DFT results

Q: What does LAK on r²SCAN geometries give for an O atom (bonded to 4 In; 2.88 Å from the defect) at an O vacancy (charge +2; the missing O was bonded to 4 In; nearest metals In at 2.0 Å, In at 2.6 Å, In at 2.6 Å, In at 2.7 Å and In at 3.6 Å) in amorphous In-Ga-Zn oxide (In:Ga:Zn = 4:1:1) (remark: such values missed their lab check; a learned potential made the glass; includes a lasting rearrangement of the glass)?
A: The ¹⁷O quadrupolar coupling constant C_Q is -3.66 MHz.

Q: What does rev-vdW-DF2 give for the band of the bend of OH bonded to Si (mixed with the Si-O stretch of OH bonded to Si; the 3rd highest in wavenumber of 3 such; one mode per cell) at the reacting site after the step O-H* + SiMe2(NMe2)2 → O-SiMe(NMe2)2* + CH4 on (101)-oriented alpha-cristobalite SiO2 with 4.9 Q3 Si-OH surface sites per nm² (cell area 1.6 nm²) (remark: not checked against measurements; the product may have lower forms)?
A: The IR intensity per cell with the field normal to the surface is 110 km/mol.

Task: estimate the optB88-vdW//rev-vdW-DF2 result for the reaction IrF* → Ir* + F* on Ir(100) (remark: the same calculation in rev-vdW-DF2 missed its lab check).
Answer: ETS − EIS, with the adsorbed reactant as initial state 1.36 eV

Task: estimate the r²SCAN on r²SCAN+rVV10 geometries result for a C atom (bonded to 2 F, and to O and Ti of the surface) of intact adsorbed CF2 on TiN(111) with a mixed O/OH termination (O:OH = 2:1) filling all sites of the next N layer (surface coverage 1.08 nm⁻²) (remark: an idealized termination; at best metastable, as a reacted form is lower).
Answer: Bader charge on C in the ground state 1.46 e, q_Bader(C) with the core hole (hole charge included) 0.72 e and screening electrons gained by the adsorbate with the core hole (Bader count, which overstates charge transfer) 1.06

Task: estimate the r²SCAN on HSE06 geometries result for a defect pair of the Ni interstitial and a substitutional Zn atom (Ni_{i}–Zn_{Si}) in diamond cubic Si in Fd-3m, no. 227 (charge 0, spin 1, about C3v symmetry, nucleus: Si with 3 Si at 2.34 to 2.36 Å, 1 Ni at 2.49 Å and 1 Zn at 2.51 Å, 2.49 Å from the atom with the most spin, mean of 3 alike) (remark: the ground state is unsure).
Answer: atomic spin population (Voronoi partitioning) 0.152 electrons

Task: estimate the LC-ωPBE-D3(BJ)/SMD//B3LYP-D4 result for the solution reaction HF + Si(OH)3(Si(SiH3)3) → SiF(OH)3 + SiH(SiH3)3 (solvent: water) (1 M in pure H2O, no dissociation, no explicit solvent waters) (remark: checked against only a few measurements; the continuum hydrates HF too weakly).
Answer: ΔG of reaction (25 °C) -130.6 kJ mol⁻¹

Q: What does r²SCAN give for an O atom (of a hydroxyl; neighbours Zn at 2.03 Å (which has 4 O), Ga at 2.04 Å (5 O), Zn at 2.15 Å (4 O); H at 0.970 Å; 0.97 Å from the defect) at interstitial H (charge -1; as a hydroxyl; nearest metals Ga at 2.4 Å, Zn at 2.4 Å, Zn at 2.5 Å, Ga at 3.0 Å and Ga at 3.4 Å) in amorphous ternary oxide containing gallium and zinc in a mole ratio of 2 to 1 (remark: such values missed their lab check; a learned potential made the glass; metals trap two of the electrons; includes a lasting rearrangement of the glass)?
A: The ¹⁷O quadrupolar coupling constant C_Q is -5.58 MHz and the electric-field-gradient (EFG) asymmetry η is 0.62.

Task: estimate the RPBE//r²SCAN+rVV10 result for the ligand transfer F* + Hacac → acac* + HF, which hands acac to a top Ga atom (originally bonded to 6 F) on GaF3(01-12) at its sixfold site (2.01 nm² cell) (remark: not checked against measurements).
Answer: E_ads before reaction (negative = bound) -0.81 eV and energy of reaction between the separated reactants and the separated products -0.17 eV